Compound  Case  Method  Remark  Theoretical band gap at -2 V/nm [eV]  Theoretical band gap at 0 V/nm [eV]  Theoretical band gap at 2 V/nm [eV]
CuInP2S6-type monolayer of AgBiP2Se6 in its polar form  dipole-up polar phase, field D/ε0 applied out of plane, upward positive, no ionic relaxation  HSE06 on r2SCAN+rVV10 geometries  not checked against measurements  2.353  2.355  2.355